Computed values

When a freestanding sheet of NbS2 (niobium disulfide) is calculated with PBE+D3(BJ), the cell length a is 3.311 Å, the average nearest-neighbor distance ⟨dNN⟩ is 2.472 Å and the out-of-plane distance between the outermost atoms is 3.134 Å.

We ran PBE+D3(BJ) on a freestanding sheet of Al2SSe (bilayer, 0° twist, Se atop S) and found that its cell length a is 3.636 Å, its average nearest-neighbor distance ⟨dNN⟩ is 2.385 Å, its out-of-plane distance between the outermost atoms is 13.39 Å and its centre-to-centre interlayer spacing is 8.561 Å.

When TaW3 (R-3m, #166) is calculated with r²SCAN, the cell length a is 9.028 Å, the length of lattice vector c is 2.772 Å, the density is 18.65 g/cc, the average nearest-neighbor distance ⟨dNN⟩ is 2.765 Å and the average distance between Ta and its 8 nearest neighbours is 2.767 Å.

When a freestanding sheet of MoSe2 (molybdenum diselenide) (bilayer, 0° twist, Se atop Mo) is calculated with PBE+D3(BJ), the cell length a is 3.280 Å, the average nearest-neighbor distance ⟨dNN⟩ is 2.527 Å, the out-of-plane distance between the outermost atoms is 9.703 Å and the centre-to-centre interlayer spacing is 6.354 Å.

We ran PBE+D3(BJ) on a freestanding sheet of AsSbSe2Te (bilayer, one layer rotated by 180°, Se directly above Se) and found that its cell length a is 3.949 Å, its average nearest-neighbor distance ⟨dNN⟩ is 2.768 Å, its out-of-plane distance between the outermost atoms is 17.39 Å and its centre-to-centre interlayer spacing is 10.44 Å.

When GeSiTi2 (Pmmm, #47) is calculated with GGA-PBE, the cell length a is 3.661 Å, the b-axis lattice constant is 3.788 Å, the length of lattice vector c is 4.457 Å, the density is 5.277 g/cc, the average nearest-neighbor distance ⟨dNN⟩ is 2.634 Å and the average distance between Ge and its 12 nearest neighbours is 2.814 Å.

We ran PBE+D3(BJ) on a freestanding sheet of InS (indium monosulfide) (180°-twisted bilayer with S in the hollow position) and found that its cell length a is 3.873 Å, its average nearest-neighbor distance ⟨dNN⟩ is 2.533 Å, its out-of-plane distance between the outermost atoms is 13.19 Å and its centre-to-centre interlayer spacing is 8.011 Å.

We ran PBE+D3(BJ) on PdPtSe2Te2 (Pm, #6) and found that its cell length a is 4.873 Å, its b-axis lattice constant is 3.912 Å, its length of lattice vector c is 6.779 Å, its density is 9.183 g/cc, its average nearest-neighbor distance ⟨dNN⟩ is 2.600 Å and its conventional-cell β is 90.12 °.

When a freestanding sheet of SSeTi (bilayer, 0° twist, S atop Se) is calculated with PBE+D3(BJ), the cell length a is 3.423 Å, the average nearest-neighbor distance ⟨dNN⟩ is 2.453 Å, the out-of-plane distance between the outermost atoms is 9.339 Å and the centre-to-centre interlayer spacing is 6.344 Å.

We ran rev-vdW-DF2 on a freestanding sheet of GeSb2Te4 (GST124) (2L, θ = 0°, Te aligned over a deeper Te atom) and found that its cell length a is 4.256 Å, its average nearest-neighbor distance ⟨dNN⟩ is 2.986 Å, its out-of-plane distance between the outermost atoms is 24.97 Å and its centre-to-centre interlayer spacing is 13.90 Å.

When NiSi2 (Fm-3m) is calculated with GGA-PBEsol, the cell length a is 5.389 Å, the density is 4.874 g/cc, the average nearest-neighbor distance ⟨dNN⟩ is 2.334 Å and the average distance between Ni and its 8 nearest neighbours is 2.334 Å. In the lab, it shows a = 5.395 Å (fluorite) and a density of 4.859 g/cm³ (C1, X-ray).

We ran GGA-PBE on O4TiW (Cmmm, #65) and found that its cell length a is 6.681 Å, its b-axis lattice constant is 6.919 Å, its length of lattice vector c is 2.873 Å, its density is 7.395 g/cc, its average nearest-neighbor distance ⟨dNN⟩ is 1.991 Å and its average distance between Ti and its 6 nearest neighbours is 1.999 Å.

When a freestanding sheet of MoTe2 (molybdenum ditelluride) (two monolayers in the same orientation, tellurium above tellurium) is calculated with rev-vdW-DF2, the cell length a is 3.529 Å, the average nearest-neighbor distance ⟨dNN⟩ is 2.729 Å, the out-of-plane distance between the outermost atoms is 11.43 Å and the centre-to-centre interlayer spacing is 7.802 Å.

When a sheet of CuAl2S4 (two layers, parallel, S over a deeper S) is calculated with PBE+D3(BJ), the cell length a is 3.549 Å, the average nearest-neighbor distance ⟨dNN⟩ is 2.262 Å, the out-of-plane distance between the outermost atoms is 20.93 Å and the centre-to-centre interlayer spacing is 11.82 Å.

We ran LDA on Li2TeO3 (lithium tellurite) (Cc, #9) and found that its cell length a is 5.414 Å, its b-axis lattice constant is 9.251 Å, its length of lattice vector c is 6.119 Å, its density is 4.471 g/cc, its average nearest-neighbor distance ⟨dNN⟩ is 1.910 Å and its conventional-cell β is 113.3 °.

When a freestanding sheet of ILuPTl (two monolayers stacked with a 180° twist, thallium above iodine) is calculated with rev-vdW-DF2, the cell length a is 4.048 Å, the average nearest-neighbor distance ⟨dNN⟩ is 2.861 Å, the out-of-plane distance between the outermost atoms is 14.48 Å and the centre-to-centre interlayer spacing is 9.278 Å.

We ran LDA on WGeSi (I4mm) and found that its cell length a is 3.241 Å, its length of lattice vector c is 7.967 Å, its density is 11.29 g/cc, its average nearest-neighbor distance ⟨dNN⟩ is 2.613 Å and its average distance between W and its 10 nearest neighbours is 2.646 Å.

When Pt2Pd3 (Immm) is calculated with GGA-PBE, the cell length a is 2.785 Å, the b-axis lattice constant is 3.964 Å, the length of lattice vector c is 13.93 Å, the density is 15.33 g/cc, the average nearest-neighbor distance ⟨dNN⟩ is 2.780 Å and the average distance between Pt and its 12 nearest neighbours is 2.791 Å.

We ran rev-vdW-DF2 on a freestanding sheet of HSi3 (bilayer, one layer rotated by 180°, H directly above H) and found that its cell length a is 3.848 Å, its out-of-plane distance between the outermost atoms is 23.73 Å and its centre-to-centre interlayer spacing is 13.61 Å.

We ran LDA on AlGaN2 (P3m1, #156) and found that its cell length a is 3.124 Å, its length of lattice vector c is 5.061 Å, its density is 4.841 g/cc, its average nearest-neighbor distance ⟨dNN⟩ is 1.896 Å and its average distance between Ga and its 4 nearest neighbours is 1.925 Å.

When a freestanding sheet of INNb (bilayer, 0° twist, I atop Nb) is calculated with PBE+D3(BJ), the cell length a is 3.350 Å, the average nearest-neighbor distance ⟨dNN⟩ is 2.352 Å, the out-of-plane distance between the outermost atoms is 19.97 Å and the centre-to-centre interlayer spacing is 11.74 Å.

When a freestanding sheet of Bi2S3 (bismuth sulfide) (two monolayers in the same orientation, sulfur above sulfur) is calculated with r²SCAN+D3(BJ), the cell length a is 4.003 Å, the average nearest-neighbor distance ⟨dNN⟩ is 2.772 Å, the out-of-plane distance between the outermost atoms is 16.83 Å and the centre-to-centre interlayer spacing is 10.21 Å.

We ran GGA-PBE on MnO3Ru (R3c, #161) and found that its cell length a is 5.007 Å, its length of lattice vector c is 14.28 Å, its density is 6.554 g/cc, its average nearest-neighbor distance ⟨dNN⟩ is 1.962 Å and its average distance between Mn and its 6 nearest neighbours is 2.027 Å.

When a sheet of GaSb (two layers, parallel, Sb over Ga) is calculated with r²SCAN+D3(BJ), the cell length a is 3.483 Å, the average nearest-neighbor distance ⟨dNN⟩ is 2.751 Å, the out-of-plane distance between the outermost atoms is 15.05 Å and the centre-to-centre interlayer spacing is 9.333 Å.

When a freestanding sheet of GaInSeTe (two monolayers stacked with a 180° twist, tellurium above indium) is calculated with PBE+D3(BJ), the cell length a is 4.055 Å, the average nearest-neighbor distance ⟨dNN⟩ is 2.648 Å, the out-of-plane distance between the outermost atoms is 13.59 Å and the centre-to-centre interlayer spacing is 8.387 Å.

We ran GGA-PBEsol on Cr3Si-type HgZr3 and found that its cell length a is 5.518 Å, its density is 9.377 g/cc, its average nearest-neighbor distance ⟨dNN⟩ is 2.840 Å and its average distance between Zr and its 14 nearest neighbours is 3.206 Å. Experimentally, it has a = 5.558 Å (cubic, X-ray diffraction).

We ran GGA-PBE on Mo2NbTi (C2/m, #12) and found that its cell length a is 5.629 Å, its b-axis lattice constant is 8.830 Å, its length of lattice vector c is 2.826 Å, its density is 8.430 g/cc, its average nearest-neighbor distance ⟨dNN⟩ is 2.724 Å and its conventional-cell β is 111.1 °.

When a freestanding sheet of GeS4Sb2 (2L, θ = 0°, S aligned over a deeper S atom) is calculated with rev-vdW-DF2, the cell length a is 3.851 Å, the average nearest-neighbor distance ⟨dNN⟩ is 2.658 Å, the out-of-plane distance between the outermost atoms is 22.74 Å and the centre-to-centre interlayer spacing is 12.71 Å.

We ran r²SCAN on W2Re (Fmmm) and found that its cell length a is 3.143 Å, its b-axis lattice constant is 4.459 Å, its length of lattice vector c is 13.34 Å, its density is 19.68 g/cc, its average nearest-neighbor distance ⟨dNN⟩ is 2.712 Å and its average distance between W and its 8 nearest neighbours is 2.727 Å.

When a freestanding sheet of CrIP (180°-twisted bilayer with P in the hollow position) is calculated with rev-vdW-DF2, the cell length a is 3.556 Å, the average nearest-neighbor distance ⟨dNN⟩ is 2.501 Å, the out-of-plane distance between the outermost atoms is 9.009 Å and the centre-to-centre interlayer spacing is 5.941 Å.

We ran GGA-PBEsol on MgCdTe2 (P-4m2) and found that its cell length a is 4.581 Å, its length of lattice vector c is 6.441 Å, its density is 4.815 g/cc, its average nearest-neighbor distance ⟨dNN⟩ is 2.793 Å and its average distance between Cd and its 4 nearest neighbours is 2.814 Å.

We ran rev-vdW-DF2 on a freestanding sheet of Sb2SnTe4 (2L, θ = 0°, Te aligned over a deeper Te atom) and found that its cell length a is 4.351 Å, its average nearest-neighbor distance ⟨dNN⟩ is 3.078 Å, its out-of-plane distance between the outermost atoms is 24.99 Å and its centre-to-centre interlayer spacing is 13.87 Å.